PBEsol run on Li2Mg2AsP [P-4m2] finished: highest zone-center phonon frequency of the computed cell = 426.7 cm^-1, mixing energy relative to LiMgP and LiMgAs in the F-43m structure = 3.345 meV per atom
PBE run on Zn3SeTe2 [F222] finished: highest zone-center phonon frequency of the computed cell = 197.6 cm^-1
LDA run on Mg2Y4Ni2CuAg [Amm2] (remark: doubtful) finished: highest zone-center phonon frequency of the computed cell = 256.3 cm^-1
r2SCAN run on orthorhombic Cd1 O4 Sn1 Zn1 [Pmc21, no. 26] finished: highest zone-center phonon frequency of the computed cell = 653.1 cm^-1
PBEsol run on AlGa3Sb4 [P-43m] (remark: doubtful) finished: highest zone-center phonon frequency of the computed cell = 313.7 cm^-1
PBE run on CeHfO4 [P4/mmm] finished: highest zone-center phonon frequency of the computed cell = 625.1 cm^-1
PBEsol run on tetragonal Hf1 N4 Si2 [I-42d, no. 122] finished: highest zone-center phonon frequency of the computed cell = 907.5 cm^-1
PBEsol run on tetragonal ordered AlAs0.5P0.5 [P-4m2, no. 115] finished: highest zone-center phonon frequency of the computed cell = 412.8 cm^-1, mixing energy relative to AlP and AlAs in the F-43m structure = 6.867 meV per atom
PBE run on tetragonal Ba2 Hf4 O12 Sn1 Sr1 [I4/mmm, no. 139] finished: highest zone-center phonon frequency of the computed cell = 808.5 cm^-1
PET-OMat-S (machine-learned potential) run on orthorhombic Al8 Cu1 Pt3 Ta4 [Immm, no. 71] finished: highest zone-center phonon frequency of the computed cell = 315.6 cm^-1
PBEsol run on M'-type lutetium tantalate finished: highest zone-center phonon frequency of the computed cell = 810.4 cm^-1
PBE run on rock-salt MgSe [Fm-3m] finished: highest zone-center phonon frequency of the computed cell = 206.4 cm^-1